{"compound": "IrCoNi₂Al₄", "space_group": "Fmmm, #69", "method": "PBEsol+DMFT", "largest screened d-shell local moment in the paramagnetic phase [μB]": 0.285, "maximum instantaneous local moment of a d shell [μB]": 1.349, "ratio of the quasiparticle effective mass to the band mass": 1.341}
{"compound": "CO₂ (carbon dioxide)", "space_group": "Pbcn, #60", "system": "at 2 gigapascals", "experiment": "CO2 (solid, Pa-3) at ambient pressure: density 1.56 g/cm³ (solid)", "method": "HSE06+D3", "unit-cell edge length a [Å]": 4.589, "lattice constant b [Å]": 6.060, "lattice constant c [Å]": 5.634, "calculated density [g/cm3]": 1.865, "mean nearest-neighbour distance [Å]": 1.161}
{"compound": "Pb₃SnMgTe₅", "space_group": "R3m, #160", "system": "ε_[112̄0] = -1%, uniaxial", "method": "DFT (PBEsol)", "orientationally averaged effective hole mass (harmonic average) [m_e]": 0.115, "strain energy E_s [meV atom⁻¹]": 0.491, "σ (uniaxial, tension positive) [GPa]": -0.499}
{"compound": "Co₄Ni₄N", "space_group": "I4/mmm, #139", "system": "ε_[001] = +1.2%, uniaxial", "method": "hybrid DFT (HSE06)", "remark": "doubtful", "strain energy E_s [meV atom⁻¹]": 0.977, "σ (uniaxial, tension positive) [GPa]": 2.398}
{"compound": "WNb₂S₆", "space_group": "P6̄m2, #187", "system": "at 1.5 gigapascals", "method": "r2SCAN+D3(BJ)", "unit-cell edge length a [Å]": 3.258, "lattice constant c [Å]": 18.31, "calculated density [g/cm3]": 5.546, "mean nearest-neighbour distance [Å]": 2.439, "distance from sulfur to the closest atom in its first coordination shell [Å]": 2.422, "maximum distance from S to its first-shell neighbors [Å]": 2.455}
{"compound": "γ′-trinickel aluminide", "system": "ε_[111] = +1.6%, uniaxial", "experiment": "unstrained Ni3Al (L12, Pm-3m): a = 3.56 Å (no ternary addition); unstrained Ni3Al (Pm-3m): density 7.5 g/cm³", "method": "DFT (PBEsol)", "unit-cell edge length a [Å]": 3.531, "calculated density [g/cm3]": 7.664, "mean nearest-neighbour distance [Å]": 2.480, "distance from nickel to the closest atom in its first coordination shell [Å]": 2.480, "maximum distance from Ni to its first-shell neighbors [Å]": 2.512, "mean lateral strain ε_lat [%]": -0.318}
{"compound": "Na₃AuTe₂", "space_group": "I4₁32, #214", "system": "ε_[111] = +2.4%, uniaxial", "method": "DFT (r2SCAN)", "cell volume per atom [Å³/atom]": 30.6}
{"compound": "Ge₂N₂O", "space_group": "Cmc2₁, #36", "method": "PBE0", "calculated direct band gap [eV]": 5.333}
{"compound": "BaSbAs₂", "space_group": "C2/m, #12", "system": "strained +2.25% in shear between [010] and [100]", "method": "MS-B86bl", "density of electronic states g(E) within roughly 0.2 eV on either side of the Fermi level [states/eV per atom]": 0.058}
{"compound": "ordered Ba₀.₅Sr₀.₅ZrO₃", "space_group": "Fm3̄m, #225", "method": "PBE0@PBE", "remark": "doubtful: the cells may differ in a second way, such as a distortion that only some of them made, so their differences needn't come from the stated change", "calculated bandgap [eV]": 5.84}
{"compound": "C₂₆H₂₆S₂", "space_group": "P1̄, #2", "method": "mTASK", "calculated bandgap [eV]": 3.12}
{"compound": "ordered SrCd₁.₅Zn₀.₅Ga₂", "space_group": "P4̄m2, #115", "method": "DFT (PBEsol)", "E_form [eV/atom]": -0.32}